Formula, Symmetry, System, Method, Remark, Result
Cs2CuAuI6 (cesium copper gold iodide), I4/mmm, "neutral vacant I site (6-fold site), 30-atom supercell", HLE16, -, total spin moment per cell 1 μB; largest single-site spin moment (m_max) 0.234 μB
Nb12Ga6BC5, P-31m, -, BEEF-vdW, doubtful, alloy formation enthalpy from the P63/mmc parent compounds Nb2GaC and Nb2GaB -6.881 meV atom⁻¹
GaS (gallium sulfide), Pnnm, "(100)-oriented surface, thickness t = 10.4 Å", PBEsol, -, electron affinity χ 4.39 eV
Mo5Cr3N8 (molybdenum chromium nitride), Pmm2, -, HSE06, -, "near-Fermi-level density of states (DOS, window half-width ≈ 0.4 eV) 0.357 states/eV per atom"
La2Ru2GeSi, P4mm, "Si-site Al, site fraction 1/4", vdW-DF2, doubtful: it includes the strain energy of another functional's geometry, substitution energy 0.13 eV
La2Sc2N2O3, Cm, -, PBEsol, -, formation energy per atom -2.52 eV atom⁻¹
Sr8In2P (strontium indium phosphide), P-1, "neutral In interstitial, relative to the pure elements, supercell of 33 atoms", PBEsol, -, E_f -0.62 eV
In2AlN2As, P3m1, -, PBEsol, -, "near-Fermi-level density of states (DOS, window half-width ≈ 0.4 eV) 0.091 states/eV per atom"
Hf2CrN3 (hafnium chromium nitride), Immm, -, PBEsol+DMFT, -, maximum dynamically screened moment of a d shell in the paramagnetic state 2.388 μB; highest instantaneous on-site magnetic moment of the d electrons 2.808 μB
Ti2CuH2 (titanium copper hydride), I4/mmm, "(100)-oriented surface, thickness t = 9.3 Å", PBEsol, -, γ_surf 2.02 J/m²
BaSrBi4S12 (barium strontium bismuth sulfide), C2/m, -, r2SCAN+SOC, doubtful: it includes the strain energy of another functional's geometry, formation energy per atom -0.35 eV atom⁻¹
Fe4Al3B2 (iron aluminum boride), P4/mmm, "Fe-site Co (14-fold site), site fraction 1/16", HSE12s, doubtful: the cell isn't fully relaxed, "near-Fermi-level density of states (DOS, window half-width ≈ 0.4 eV) 0.110 states/eV per atom"